Ca2P6O17 [P21] by r²SCAN => E_form -2.6 eV/atom
Mg5Ga4Bi [P4/mmm, No. 123] by r²SCAN => E_form -0.1 eV/atom